silicon (111) surface, initially bare with a (2×2) adatom and rest-atom structure, with 3.9 × 10¹⁴ I atoms/cm² adsorbed, reaction 1/2 I2(g) → I(surface), 1.53 nm² slab cell by r2SCAN+rVV10 (remark: this method missed its lab check on metals; a rebuilt layer, which a real surface needn't reach) -> integral reaction energy at this coverage, averaged from zero coverage -2.03 eV, incremental reaction energy, averaged from 2.6 per nm² up to this coverage -1.92 eV
rearranged form of bare β-Si3N4(0001), after adsorbing 4.0 Cl per nm², reaction Cl(g) → Cl(surface), 1.50 nm² cell by r2SCAN+rVV10 (remark: not checked against measurements; a rebuilt layer, which a real surface needn't reach; its edge-sharing tetrahedra may be unusually reactive) -> integral reaction energy at this coverage, averaged from zero coverage -3.83 eV
dimerized Ge(100)-(2×1) surface with one H per dimer atom, after 0.8 O/nm² are adsorbed, reaction H2O(g) → O(surface) + H2(g), 1.28 nm² slab cell by HSE06//r2SCAN+rVV10 (remark: r2SCAN+rVV10 missed its lab check on metals) -> integral reaction energy at this coverage, averaged from zero coverage 0.19 eV
4H-SiC(000-1) with a full H monolayer on the surface C atoms, after 6.1 nm⁻² of the H have been replaced by F, reaction H(surface) + 1/2 F2(g) → F(surface) + 1/2 H2(g), 0.98 nm² slab cell by HSE06//r2SCAN+rVV10 (remark: r2SCAN+rVV10 missed its lab check on metals; a rebuilt layer, which a real surface needn't reach; on the hexagonally stacked one of this polytype's two terraces) -> integral reaction energy at this coverage, averaged from zero coverage -2.16 eV